Simulation summary

We ran harmonic transition-state theory on rev-vdW-DF2 on the reaction H₂* → 2 H* on Al/Ir-terminated IrAl(110) precovered with 8.8 Cl per nm² (1.02 nm² cell) (remark: this method missed its lab check on clean surfaces' barriers; the barrier may be too low, as DFT didn't follow the whole path) and found that its lg(k_fwd/s⁻¹) at 200 °C is -7.0, its lg(k_fwd/s⁻¹) at 300 °C is -4.2, its lg(k_fwd/s⁻¹) at 400 °C is -2.2 and its log10 of the reactive sticking coefficient at 300 °C, neglecting site blocking by the layer is -15.7.
When antipolar o-Hf₀.₅Zr₀.₅O₂ (Pbca) with 3.12% of cation sites occupied by Si and 3.12% by Ce (stress-free, one quasi-random Hf15Zr15SiCeO64 cell) is calculated with r2SCAN+rVV10 (remark: not checked against measurements), the relative energy with respect to the ferroelectric Pca2_1 phase is 4.3 meV per formula unit.
We ran ωB97M-V/SMD//B3LYP-D4 on the second reaction intermediate of Ti-O bond breaking in the wet etching of TiO₂ by aqueous HF₂⁻ (cluster model Ti(OH)₃-OTi(OH)₃) (no further explicit waters, etchant at 1 mol/L, a path on which the metal first binds the new group; at this point: with the bond whole and a new group other than water on the metal) and found that its bond order (Wiberg) of the Ti–O linkage to the departing fragment is 0.63, its IAO atomic charge at the Ti centre is 1.48 e and its charge of the departing O atom in the intrinsic atomic orbital basis is -0.78 e.
When thermal ALD of Pt on Pt(111) using Pt(CH₃)₂(COD) followed by CH₃CH(CH₃)OH (doses: 10 Pa for 2 s then 100 Pa for 10 s, with 5 s purges, cod: 1,5-cyclooctadiene) is calculated with a mean-field microkinetic model on r2SCAN+rVV10//rev-vdW-DF2 (worse than guessing on published processes) (remark: this model missed its lab check; the precursor already loosens a ligand as it lands; the model has no sink for the precursor's carbon, so any that stays limits growth; no growth of Pt, with solid C favoured; that may be false, as this functional puts deposition too far uphill), the net growth per cycle (GPC) of Pt at 100 °C is 0.00 atoms/nm², the net growth per cycle (GPC) of Pt at 200 °C is 0.00 atoms/nm², the net growth per cycle (GPC) of Pt at 300 °C is 0.00 atoms/nm² and the net growth per cycle (GPC) of Pt at 400 °C is 0.00 atoms/nm².
When NiCl₂* dissociation to NiCl* and Cl* on the Ni/Si-terminated NiSi(111) surface at a preadsorbed CH₃ coverage of 5.2 nm⁻² (1.16 nm² cell) is calculated with harmonic transition-state theory on optB88-vdW//rev-vdW-DF2 (remark: the same calculation in rev-vdW-DF2 missed its lab check on clean surfaces' barriers; the layer rearranges into a higher form than its reference, and a lower one may exist; it may split as it lands; the barrier may be too high, as the path starts above the reactants' lowest state), the lg(k_fwd/s⁻¹) at 200 °C is 6.7, the lg(k_fwd/s⁻¹) at 300 °C is 7.7 and the lg(k_fwd/s⁻¹) at 400 °C is 8.4.
We ran r2SCAN+rVV10 on the reaction Si-C + HBr → Si-Br + H-C of one molecule with one Si-C bond in organosilicate glass (SiCOH) with 25% of its bridges as Si-CH₂-Si (Si₃₂C₁₆O₄₈H₃₂ model) (at one 1.87 Å bond picked for a low transition state, with the attacked Si bonded to 2 O and 2 C, and the leaving C to 2 H and 2 Si at angles of 109°, 110° and 111° to the bond) (remark: this method missed its lab check on reaction energies; the glass is a bond-switching model) and found that its reaction energy ΔE referenced to the isolated molecule and the bare glass, negative if favorable is 0.08 eV.
We ran r2SCAN with HSE06 band edges on a rhodium atom occupying a copper lattice site (Rh_Cu) in cuprite (Cu₂O) (remark: spin-orbit coupling matters here, and is left out; less sure for a partly filled d or f shell) and found that its (0/1+) thermodynamic transition level above the valence band edge is 0.82 eV, its (0/1+) thermodynamic transition level below the conduction band edge is 1.21 eV, its (1-/0) thermodynamic transition level above the valence band edge is 1.65 eV and its (1-/0) thermodynamic transition level below the conduction band edge is 0.39 eV.
When the etch step H(g) → H (on the site's neighbour Ge), with the surface's Ge-Ge parted (the first reaction of H• near the Ge-Ge back bond of (*Ge)3GeH) on Ge(111) with a monolayer of H (one on each outermost Ge atom) (1.25 nm² cell) is calculated with r2SCAN+rVV10, the dipole change Δμ per cell along the outward surface normal (adsorbed-product state minus starting surface) is -0.10 e Å.